Calculated properties

| crystal | space group | functional | remark | ΔE relative to the P4/nmm configuration [meV per atom] |
|---|---|---|---|---|
| AlGaSnBi2 | P4_2/mmc | HSE06 hybrid DFT | doubtful: it includes the strain energy of another functional's geometry | -2.880 |